orthorhombic Cr2 Mn1 O8 Te1 [Cmmm, #65] / HSE06 (remark: not the ground state) / N(E) within ~0.4 eV of E$_F$ 0.005 states/eV per atom / highest spin moment of any atom 2.878 μB
1T-NbSe2 [P-3m1] / PBEsol / N(E) within ~0.4 eV of E$_F$ 0.543 states/eV per atom
tetragonal Re4 Si2 Y1 [P4$_2$/mnm, #136] / PBEsol / N(E) within ~0.4 eV of E$_F$ 0.483 states/eV per atom
NbWCr2 [P4/mmm], neutral Nb vacancy, 32-atom cell / r2SCAN / N(E) within ~0.4 eV of E$_F$ 0.816 states/eV per atom
hexagonal Ag1 Cu1 O2 [P6$_3$/mmc, #194], neutral O vacancy (VO), periodic cell with 32 atoms / r2SCAN / N(E) within ~0.4 eV of E$_F$ 0.224 states/eV per atom / spin polarization ratio near the Fermi energy -24.31 % / total spin moment m$_s$ of the cell 13.97 μB / highest spin moment of any atom 0.979 μB
Au12Cu3Zn [P4/mmm], In substituting for Au (site 3 of 5), 4.17% In / r2SCAN-L (remark: doubtful) / N(E) within ~0.4 eV of E$_F$ 0.288 states/eV per atom
Y2Co2Ga [P4/mbm], neutral Co vacancy, 30-atom cell / r2SCAN / N(E) within ~0.4 eV of E$_F$ 0.762 states/eV per atom / spin polarization ratio near the Fermi energy -29.15 % / total spin moment m$_s$ of the cell 10.4 μB / highest spin moment of any atom 1.521 μB
La2Sc2Bi2P [I4/mmm], As substituting for Bi, 1 in 10 / HSE06 / N(E) within ~0.4 eV of E$_F$ 0.659 states/eV per atom
rhombohedral Cu4 Mg3 Zr1 [R$\bar{3}$m, #166], neutral Zr on the Mg site (ZrMg) (14-fold site), periodic cell with 32 atoms / mBEEF / N(E) within ~0.4 eV of E$_F$ 0.458 states/eV per atom
rhombohedral Mo7 V1 [R$\bar{3}$m, #166], vanadium-site Nb (Nb$_{\mathrm{V}}$), 1 in every 4 substituted / r2SCAN+SOC / N(E) within ~0.4 eV of E$_F$ 0.522 states/eV per atom
orthorhombic La4 Te7 [Cmm2, #35], Te-site I (ITe) (5-fold site), 1 in every 21 substituted / HISS / N(E) within ~0.4 eV of E$_F$ 0.137 states/eV per atom
Ba3AlSn2O9 [P-3m1], neutral Al interstitial, 30-atom cell / HSE06 / N(E) within ~0.4 eV of E$_F$ 0.043 states/eV per atom